compound; symmetry; case; method; remark; ionization energy [eV]
Cd3Zn2S5; Imm2; (100) surface, 4.0 Å film; DFT-LDA; -; 6.13
(11-20) Ga4AlN2P3 surface; R3m; film thickness 5.4 Å; r²SCAN; -; 5.48
BeCu2I4; I-42m; (101) surface, 5.3 Å film; WC; -; 5.36
(001) Rb2VSe5 surface; C2; film thickness 14.8 Å; r²SCAN; not the ground state; 4.27
(100) SrTe3 surface; P-42_1m; film thickness 3.9 Å; DFT-LDA; -; 4.65
NaAcPb2S4; I4/mmm; (100) surface, 5.9 Å film; HSE; -; 4.78
GaBr2; -; (001) film, about 10 Å thick; HSEsol; -; 7.31
aluminum monotelluride; C2/m; two-dimensional crystal, 2 layers thick; HSE06@PBE; -; 5.30
(0001) americium(III) chloride surface; P6_3/m; film thickness 8.2 Å; HSE03; -; 7.43
(100) ordered In0.2Al0.8As0.6Sb0.4 surface; C2; film thickness 9.4 Å; MVS; -; 5.47
(100) Cu2SiSe3 surface; Cmc2_1; film thickness 11.5 Å; vdW-DF3-opt1; -; 5.01
ordered In0.75Ga0.25Se0.75S0.25; -; neutral Se_S center in a sheet, supercell size: 32 atoms; r2SCAN+D3(BJ)-ATM; doubtful; 6.26
ordered Sn0.5Ge0.5SSe; Cm; two-dimensional crystal, 4 layers thick; DFT-LDA; doubtful; 5.50
ordered ZrSe1.5Te0.5; -; two-dimensional crystal; vdW-DF-cx; -; 5.40
SnGeSeTe; R3m; (11-20) surface, 8.4 Å film; GGA-PBEsol; -; 4.68
BeGeN2; -; slab model of the (110) surface, thickness t ≈ 7 Å (ordered-cell indices); GGA-PBEsol; -; 5.92
(110) LaSO surface; Cmce; film thickness 8.0 Å; PBEsol+D3(BJ); -; 3.65
(11-20) CsScS2 surface; P6_3/mmc; film thickness 5.7 Å; HSE; -; 4.34
half-Heusler ZrPdGe; F-43m; (110) surface, 4.3 Å film; HSE; -; 4.23
(100) potassium orthovanadate surface; I-42m; film thickness 13.9 Å; GGA-PBEsol; -; 4.87
Ca4GeS5; -; slab model of the (100) surface, roughly 9 angstroms thick, using the ordered phase's crystallographic axes, outermost calcium atoms replaced by zinc; HSE; -; 5.86
(010) Y2ScIn3Se6 surface; C2/m; film thickness 12.0 Å; r²SCAN; -; 3.98
(010) YAgSnTe3 surface; P2_1/m; film thickness 8.5 Å; DFT-LDA; -; 5.31
Cs2PbCl6; P-3m1; (10-10) surface, 18.9 Å film; r²SCAN; -; 6.68